Within transition-state theory on optB88-vdW//r²SCAN+rVV10, the reaction Ru(tmm)(CO)3 → Ru(tmm)(CO)2* + CO (Ru(tmm)(CO)3 = tricarbonyl(trimethylenemethane)ruthenium) at a full inhibitor layer of (tert-butyl)(dimethylamino)dimethylsilane (bound by SiMe2(tBu)(NMe2) + H* → SiC6H15* + C2H7N; 2.1 per nm²) on a-SiO2 slab with 4.1 surface OH per nm² (1.45 nm² cell, gas at 10 Pa) (remark: not checked against measurements; from a constrained structure, not a true saddle; one patch of a glass that a learned potential made; the slab has a lower form; with estimated vibrations) is found to have an Arrhenius activation energy of the surface reaction starting from the adsorbed state at 250 °C of 2.09 eV, a common logarithm of the forward reaction rate coefficient (per second, from the adsorbed state) at 250 °C of -8.2 and a decadic logarithm of the reaction probability per incident molecule at 250 °C of -18.4.
The reaction Ta(NMe2)5 → Ta(NMe2)4* + NMe2* (Ta(NMe2)5 = pentakis(dimethylamido)tantalum) on clean Ru(0001) surface (1.01 nm² cell, gas at 10 Pa) was studied in transition-state theory on optB88-vdW//r²SCAN+rVV10 (remark: r2SCAN+rVV10 missed its lab check on sticking probabilities; crowded by its periodic images), where its Arrhenius activation energy of the surface reaction starting from the adsorbed state at 250 °C equals 0.04 eV, its common logarithm of the forward reaction rate coefficient (per second, from the adsorbed state) at 250 °C equals 12.2, its decadic logarithm of the reverse reaction rate constant, k in s⁻¹, at 250 °C equals 2.7 and its decadic logarithm of the reaction probability per incident molecule at 250 °C equals 0.0.
Within transition-state theory on optB88-vdW//r²SCAN+rVV10, the reaction RuO4 → RuO3* + O* at a full inhibitor layer of methanethiol (bound by MeSH → CH3S* + ½ H2; 6.1 per nm²), less one molecule per cell, on clean Cu(111) surface (1.48 nm² cell, gas at 10 Pa) (remark: not checked against measurements; an unconfirmed saddle; the inhibitors move aside, over an unknown barrier; with estimated vibrations) is found to have an Arrhenius activation energy of the surface reaction starting from the adsorbed state at 250 °C of 0.98 eV, a common logarithm of the forward reaction rate coefficient (per second, from the adsorbed state) at 250 °C of 3.8, a decadic logarithm of the reverse reaction rate constant, k in s⁻¹, at 250 °C of 12.6 and a log10 of the one-way (forward) rate per site in s⁻¹ at 250 °C, with no reverse reaction of 3.7.
Within transition-state theory on HSE06-D3(BJ)//r²SCAN+rVV10, the reaction [C2H3O2]* + HfCpCl3 → Cl* + [C2H3O2]Hf(C5H5)Cl2 (HfCpCl3 = trichloro(cyclopentadienyl)hafnium) at a full inhibitor layer of acetic acid (bound by AcOH + NH2* → C2H3O2* + NH3; 4.3 per nm²) on amorphous Si3N4 with 4.3 NH2 and 4.3 NH per 100 Å² of surface (1.16 nm² cell, gas at 10 Pa) (remark: not checked against measurements; from a constrained structure, not a true saddle; its edge-sharing tetrahedra may be unusually reactive; one patch of a glass that a learned potential made; the slab has a lower form; the true top may be higher; with estimated vibrations) is found to have an Arrhenius activation energy of the surface reaction starting from the adsorbed state at 250 °C of 1.42 eV, a common logarithm of the forward reaction rate coefficient (per second, from the adsorbed state) at 250 °C of -0.6 and a decadic logarithm of the reaction probability per incident molecule at 250 °C of -11.6.
The reaction O-H* + AlMe3 → O-AlMe2* + CH4 (AlMe3 = trimethylaluminium) at a full inhibitor layer of acetic acid (bound by AcOH + OH* → C2H3O2* + H2O; 5.4 per nm²) on a-Al2O3 slab with 7.2 surface OH per nm² (1.11 nm² cell, gas at 10 Pa) was studied in transition-state theory on r²SCAN+rVV10 (remark: not checked against measurements; from a constrained structure, not a true saddle; one patch of a glass that a learned potential made; the reference layer relaxed to a lower form; the slab has a lower form; with estimated vibrations), where its Arrhenius activation energy of the surface reaction starting from the adsorbed state at 250 °C equals 1.30 eV, its base-10 logarithm of the Arrhenius A factor for reaction from the adsorbed precursor state in s⁻¹ at 250 °C equals 13.1, its common logarithm of the forward reaction rate coefficient (per second, from the adsorbed state) at 250 °C equals 0.6, its decadic logarithm of the reverse reaction rate constant, k in s⁻¹, at 250 °C equals 7.8 and its decadic logarithm of the reaction probability per incident molecule at 250 °C equals -5.8.
Within transition-state theory on optB88-vdW//r²SCAN+rVV10, the reaction Zr(NMe2)4 → C8H23N4Zr* + H* (by C-H scission; Zr(NMe2)4 = tetrakis(dimethylamido)zirconium) at a full inhibitor layer of (dimethylamino)trimethylsilane (bound by SiMe3(NMe2) → SiC5H14N* + ½ H2; 2.0 per nm²) on clean W(110) surface (1.48 nm² cell, gas at 10 Pa) (remark: not checked against measurements; an unconfirmed saddle; the inhibitors move aside, over an unknown barrier; with estimated vibrations) is found to have an Arrhenius activation energy of the surface reaction starting from the adsorbed state at 250 °C of 0.78 eV, a common logarithm of the forward reaction rate coefficient (per second, from the adsorbed state) at 250 °C of 0.4 and a decadic logarithm of the reaction probability per incident molecule at 250 °C of -11.0.
The reaction [CH3S]* + MoCl5 → Cl* + [CH3S]MoCl4 at a full inhibitor layer of methanethiol (bound by MeSH → CH3S* + ½ H2; 7.8 per nm²) on bare Mo(110) (1.54 nm² cell, gas at 10 Pa) was studied in transition-state theory on rev-vdW-DF2//r²SCAN+rVV10 (remark: not checked against measurements; each molecule is taken to wait as the bound ion; from a constrained structure, not a true saddle; the adsorbed precursor is ionized, so this holds only at about one per cell; with estimated vibrations), where its Arrhenius activation energy of the surface reaction starting from the adsorbed state at 400 °C equals 1.97 eV and its common logarithm of the forward reaction rate coefficient (per second, from the adsorbed state) at 400 °C equals -2.8.
Within transition-state theory on r²SCAN+rVV10, the reaction C4H10O3P* + H2 → BuPO3H2 + H* at a full inhibitor layer of butylphosphonic acid (bound by BuPO3H2 + OH* → PC4H10O3* + H2O; 4.7 per nm²) on amorphous Ta2O5 with 4.7 OH per nm² (1.27 nm² cell, gas at 10 Pa) (remark: this method missed its lab check on layers' densities and losses; one patch of a glass that a learned potential made; the reference surface relaxed to a lower form; the slab has a lower form) is found to have an Arrhenius activation energy of the surface reaction starting from the adsorbed state at 250 °C of 0.90 eV, a base-10 logarithm of the Arrhenius A factor for reaction from the adsorbed precursor state in s⁻¹ at 250 °C of 11.3, a common logarithm of the forward reaction rate coefficient (per second, from the adsorbed state) at 250 °C of 2.7, a decadic logarithm of the reverse reaction rate constant, k in s⁻¹, at 250 °C of 12.9, an Ea,des of the gaseous product at 250 °C (Arrhenius) of 2.03 eV and a log10(A_des / s⁻¹) for the gaseous product at 250 °C of 21.4.
Within transition-state theory on r²SCAN+rVV10, the reaction Ru(PhEt)(Et-chd) → Ru(PhEt)* + Et-chd* (Ru(PhEt)(Et-chd) = (1-ethyl-1,4-cyclohexadiene)(ethylbenzene)ruthenium) on TiN(100) (clean surface) (1.16 nm² cell, gas at 10 Pa) (remark: this method missed its lab check on sticking probabilities; a lower path may exist; a lower, reacted state exists; crowded by its periodic images; other bonds change too; the saddle may be that of another motion) is found to have an Arrhenius activation energy of the surface reaction starting from the adsorbed state at 250 °C of 1.35 eV, a base-10 logarithm of the Arrhenius A factor for reaction from the adsorbed precursor state in s⁻¹ at 250 °C of 13.0, a common logarithm of the forward reaction rate coefficient (per second, from the adsorbed state) at 250 °C of 0.0, a decadic logarithm of the reverse reaction rate constant, k in s⁻¹, at 250 °C of -9.4 and a decadic logarithm of the reaction probability per incident molecule at 250 °C of -6.9.
Within transition-state theory on HSE06-D3(BJ)//r²SCAN+rVV10, the reaction O-H* + HfCl4 → O-HfCl3* + HCl at a full inhibitor layer of (dimethylamino)trimethylsilane (bound by SiMe3(NMe2) + H* → SiC3H9* + C2H7N; 3.4 per nm²), less one molecule per cell, on amorphous TiO2 with 4.1 OH per nm² (1.46 nm² cell, gas at 10 Pa) (remark: not checked against measurements; one patch of a glass that a learned potential made; with estimated vibrations) is found to have an Arrhenius activation energy of the surface reaction starting from the adsorbed state at 250 °C of 0.97 eV, a common logarithm of the forward reaction rate coefficient (per second, from the adsorbed state) at 250 °C of 3.8, a decadic logarithm of the reverse reaction rate constant, k in s⁻¹, at 250 °C of 9.6 and a decadic logarithm of the reaction probability per incident molecule at 250 °C of 0.0.
The reaction C2H3O2* + H2 → AcOH + H* at a full inhibitor layer of acetic acid (bound by AcOH + OH* → C2H3O2* + H2O; 6.7 per nm²) on amorphous HfO2 with 6.7 OH per nm² (1.19 nm² cell, gas at 10 Pa) was studied in transition-state theory on ωB97M-V//r²SCAN+rVV10 (remark: r2SCAN+rVV10 missed its lab check on layers' densities and losses; an approximate top, which may be no true saddle; an unconfirmed saddle; one patch of a glass that a learned potential made; with estimated vibrations), where its Arrhenius activation energy of the surface reaction starting from the adsorbed state at 250 °C equals 2.24 eV, its common logarithm of the forward reaction rate coefficient (per second, from the adsorbed state) at 250 °C equals -10.0, its decadic logarithm of the reverse reaction rate constant, k in s⁻¹, at 250 °C equals 11.2 and its decadic logarithm of the reaction probability per incident molecule at 250 °C equals -22.9.
Within transition-state theory on optB88-vdW//r²SCAN+rVV10, the reaction O-H* + butanal → O-(butanal·H)* on Cu2O(100) model of the Cu native oxide, with 5.6 bridging OH sites per nm² (1.43 nm² cell, gas at 10 Pa) (remark: r2SCAN+rVV10 missed its lab check on sticking probabilities) is found to have an Arrhenius activation energy of the surface reaction starting from the adsorbed state at 250 °C of 1.36 eV, a common logarithm of the forward reaction rate coefficient (per second, from the adsorbed state) at 250 °C of -1.2, a decadic logarithm of the reverse reaction rate constant, k in s⁻¹, at 250 °C of -0.6 and a log10 of the one-way (forward) rate per site in s⁻¹ at 250 °C, with no reverse reaction of -7.3.